the aqueous oxidation of the Si-H bond of Si(GeH3)(SiH3)2-H (a cluster model of SiGe) by peracetic acid, 3 further explicit waters, etchant at 1 mol/L, one-step oxidation | ωB97M-V/SMD//B3LYP-D4 (remark: this method missed its lab check; B3LYP-D4 and ωB97M-V disagree, so the saddle may be misplaced; probably too high, as this functional overestimates saddles with a long O-O bond) | overall free-energy barrier ΔG‡ (25 °C, largest climb from the reactants or any earlier minimum): 144.0 kJ/mol | decadic logarithm of the Eyring–Polanyi rate per bond in s⁻¹ at 25 °C with etchant at 1 mol dm⁻³: -12.4 | base-10 logarithm of the second-order rate constant per bond in L/(mol·s) from the Eyring equation at 25 °C and infinite dilution: -12.4
Si-O bond breaking (silylated oxide or low-k film cluster: Si(CH3)3-OSi(OH)3, etching species: H2PO4⁻, solvent: water), reactants plus 3 explicit H2O, etchant conc. 1 M, direct non-adduct route | ωB97M-V/SMD//B3LYP-D4 (remark: this method missed its lab check) | overall free-energy barrier ΔG‡ (25 °C, largest climb from the reactants or any earlier minimum): 113.7 kJ/mol | decadic logarithm of the Eyring–Polanyi rate per bond in s⁻¹ at 25 °C with etchant at 1 mol dm⁻³: -7.1 | base-10 logarithm of the second-order rate constant per bond in L/(mol·s) from the Eyring equation at 25 °C and infinite dilution: -7.1
the aqueous cleavage of the Si-Br bond of Si(SiH3)3-Br (a cluster model of silicon after a halogen's etch) by water (helped by HF), 3 further explicit waters, etchant at 1 mol/L, associative path | r2SCAN-D4/SMD//B3LYP-D4 (remark: this method missed its lab check; rough, as its top isn't a saddle) | effective activation Gibbs energy at 25 °C (maximum rise above the lowest preceding minimum, reactants and off-path minima included): 46.1 kJ/mol | decadic logarithm of the Eyring–Polanyi rate per bond in s⁻¹ at 25 °C with etchant at 1 mol dm⁻³: 4.7
the aqueous cleavage of the Si-O bond of Si(OH)2F-OSiH3 (a cluster model of SiO2) by water (helped by NH3), 3 further explicit waters, etchant at 1 mol/L, associative path | r2SCAN-D4/SMD//B3LYP-D4 (remark: this method missed its lab check) | overall free-energy barrier ΔG‡ (25 °C, largest climb from the reactants or any earlier minimum): 34.5 kJ/mol | decadic logarithm of the Eyring–Polanyi rate per bond in s⁻¹ at 25 °C with etchant at 1 mol dm⁻³: 6.8
GeH(GeH3)2-H + HO2⁻ reaction (aqueous Ge–H oxidation, Ge cluster model), concerted oxidation with 3 additional explicit waters, etchant concentration 1 mol L⁻¹ | ωB97M-V/SMD//B3LYP-D4 (remark: this method missed its lab check; B3LYP-D4 and ωB97M-V disagree, so the saddle may be misplaced; probably too high, as this functional overestimates saddles with a long O-O bond; ωB97M-V's barriers for Ge and SiGe are far above those from measured etch rates) | overall free-energy barrier ΔG‡ (25 °C, largest climb from the reactants or any earlier minimum): 133.5 kJ/mol | decadic logarithm of the Eyring–Polanyi rate per bond in s⁻¹ at 25 °C with etchant at 1 mol dm⁻³: -10.6 | base-10 logarithm of the second-order rate constant per bond in L/(mol·s) from the Eyring equation at 25 °C and infinite dilution: -10.6
Si–N bond-breaking reaction of Si(NH2)3-NHSiH3 (a cluster representing silicon nitride) with HF and acetic acid in water, 3 extra explicit H2O, [preassociated etchant] = 1 M, associative alternative to the lowest-energy path found | LC-ωPBE-D3(BJ)/SMD//B3LYP-D4 (remark: this method missed its lab check; ωB97M-V's Si-N barriers are far below those from measured etch rates) | overall free-energy barrier ΔG‡ (25 °C, largest climb from the reactants or any earlier minimum): 58.0 kJ/mol
aqueous cleavage of the Si-O bond of Si(OH)-O at a corner of the cage Si4O6, whose other corners bear H (a cluster model of SiO2) by HF, explicit solvation by 3 further H2O, 1 mol dm⁻³ etchant, by an associative mechanism | r2SCAN-D4/SMD//B3LYP-D4 (remark: this method missed its lab check) | overall free-energy barrier ΔG‡ (25 °C, largest climb from the reactants or any earlier minimum): 38.5 kJ/mol | decadic logarithm of the Eyring–Polanyi rate per bond in s⁻¹ at 25 °C with etchant at 1 mol dm⁻³: 6.0
the aqueous cleavage of the Si-Si bond of SiH2(OH)-SiH3 (a cluster model of silicon) by HF, 3 further explicit waters, etchant at 1 mol/L, associative path | PBE0-D3(BJ)/SMD//B3LYP-D4 (remark: this method missed its lab check) | overall free-energy barrier ΔG‡ (25 °C, largest climb from the reactants or any earlier minimum): 83.7 kJ/mol | decadic logarithm of the Eyring–Polanyi rate per bond in s⁻¹ at 25 °C with etchant at 1 mol dm⁻³: -1.9